DFT results

AgCuF₆ (R3̄); SevenNet-0 (machine-learned potential); elastic constant C44 22.49 GPa; Hill-averaged Poisson ratio 0.228; longitudinal acoustic velocity (polycrystalline average) 3.057 km/s; transverse elastic wave velocity in the polycrystal 1.815 km/s; Debye temperature (elastic) 243.9 K
NaAg₃HfS₄ (P4̄3m), point defect V_Ag⁰, 36-atom supercell, referenced to the pure elements; DFT (PBEsol); ΔE_f 1.2 eV
KAsF6 (C2/m), (010) surface, 11.5 Å film; HISS; ionization energy 12.2 eV
Zr₆Zn₅In (Immm), (001) surface, d_slab = 6.5 Å; HSE06 hybrid DFT; electron work function 3.8 eV